Calculations on the (0 1 0) facet of AgGaTe₂ (P2₁/c, No. 14) (12.2 Å film) with PBEsol yield an ionisation energy of 5.14 eV.
Calculations on the (1 0 0) facet of NaAgF₂ (C2/m, No. 12) (13.6 Å film) with LDA yield an ionisation energy of 6.23 eV.
With WC, we obtain for the (11-20) surface of Ga3B2NP4 (R3m) (3.4 Å film) an ionisation energy of 5.62 eV.
Calculations on the (1 0 0) facet of Pb₂HgS₃ (C2/m, No. 12) (6.0 Å film) with LDA yield an ionisation energy of 4.74 eV.
Calculations on the (1 0 0) facet of Ca₂MoO₅ (C2, No. 5) (4.3 Å film) with LDA yield an ionisation energy of 5.12 eV.
With PBEsol, we obtain for the (001) surface of Cu2ZrS3 (C2/m) (6.4 Å film) an ionisation energy of 4.52 eV.
Calculations on the (1 0 0) facet of Rb₂PdN₂O₄Cl₂ (Cmce, No. 64) (7.6 Å film) with TASK yield an ionisation energy of 5.08 eV.
With r2SCAN+SOC, we obtain for the (0 0 1) facet of ordered PbS₀.₅Se₀.₅ (P4/nmm, No. 129) (12.3 Å film) an ionisation energy of 4.56 eV.